Computed values

| Crystal | Space group | Case | Theory | Result |
|---|---|---|---|---|
| CsLiTe | P4/nmm | - | PET-OMAD-S (machine-learned potential) | bulk modulus B 16 GPa |
| anti-ThCr2Si2-type La2BiO2 | - | +1.6% biaxial strain in the (001) plane, other dimensions held | HSE06 | mean density of states in a window of roughly ±0.2 eV centred on E_F 0.132 states/eV per atom; ΔE vs. the undeformed cell 6.195 meV atom⁻¹; mean in-plane normal stress in the tension-positive convention 2.533 GPa |